crystal  case  functional  remark  bond-averaged ICOHP before surface treatment for the retained back bonds to phosphorus of a raised surface indium atom binding 3 added I [eV]  average ICOHP of the intact In–P back bonds after modification for a lifted surface In atom bonded to 3 added I [eV]
initially bare InP(110), after adsorbing 12.2 I per nm²  1.47 nm² cell  r2SCAN+rVV10  a lower structure may exist; a rebuilt layer, which a real surface needn't reach; from a provisional projection  -5.07  -3.64